Task: estimate the rev-vdW-DF2 result for O adatom on Si-precovered (14.8 per nm²), Si-terminated Mo3Si(110) (slab area 1.35 × 10⁻¹⁴ cm² per cell) (remark: this method missed its lab check on clean surfaces; the surface itself rearranges; the layer has a lower arrangement that the search missed).
Answer: formation energy (reference species: H2O(g), H2(g)) -1.64 eV and adsorption energy penalty vs. the clean surface (positive = weaker binding) -0.98 eV

Q: What does BEEF-vdW on rev-vdW-DF2 geometries give for an ordered monolayer of the alcohol C8H18O (R-OH → RO* + H*, R = octyl, H* on a surface anion) on uncoated MgO(100) substrate (molecular coverage 4.55 nm⁻², 2 per periodic cell) (remark: this kind of calculation missed its lab check; such changes were mostly too negative; protons moved, so the layer isn't quite the equation's product)?
A: The vacuum level shift ΔE_vac on coating, excluding band bending is 0.10 eV.

Q: What does harmonic transition-state theory on r2SCAN+rVV10//rev-vdW-DF2 give for the reaction Si2Cl6* → 2 SiCl3* on Si-terminated C54-TiSi2(111) precovered with 8.8 CH3 per nm² (1.36 nm² cell) (remark: the same calculation in rev-vdW-DF2 missed its lab check on clean surfaces' barriers; the surface itself rearranges; the layer rearranges into a higher form than its reference, and a lower one may exist; may include a further rebuilding of the surface; only an estimate, as no saddle converged; may be too fast, as any rise to the separated fragments isn't counted)?
A: The log10 of the forward rate constant in s⁻¹ at 200 °C is -38.1, the log10 of the forward rate constant in s⁻¹ at 300 °C is -29.4, the log10 of the forward rate constant in s⁻¹ at 400 °C is -23.3 and the common logarithm of the reaction probability per surface collision from the gas phase at 300 °C, layer blocking not included is -42.8.

Task: estimate the HSE06 ΔSCF on r2SCAN+rVV10 geometries result for a C atom (in C5HF6O2; bonded to H and 2 C) of reacted hexafluoroacetylacetone (enol) (split into C5HF6O2 (on Hf) and H (on O)) on hydroxylated m-HfO2(-111) with 2.3 terminal OH, 2.3 bridging OH and 2.3 H2O per nm² (surface coverage 0.76 nm⁻²) (remark: not checked against measurements; other products may be lower).
Answer: C 1s binding energy shift vs. C bound to H and 2 C in gaseous hexafluoroacetylacetone -2.03 eV